Simulation summary

| crystal | symmetry | theory | net magnetic moment μ [μ_B/atom] |
|---|---|---|---|
| LaRe3O12 | P63/m, no. 176 | r2SCAN+rVV10 | 0.0 |
| Mn2As | R-3m, no. 166 | r2SCAN | 0.0 |